| formula | system | theory | remark | passivation reaction energy (negative if exothermic) exchanging atoms with hcp Mg and α-Ga (Fermi level at mid-gap of GaN) [eV] |
|---|---|---|---|---|
| Ga dangling bond (backed by three N) with the Ga replaced by Mg, near the interface of SiO2 on the polar faces of GaN | SiO2/GaN interface 1, gallium-polar (0001) orientation of the GaN, 0.7 Å into the GaN | HSE06 | one site in one model; a hybrid's energy for a metal is a doubtful reference; not checked against measurements | -0.85 |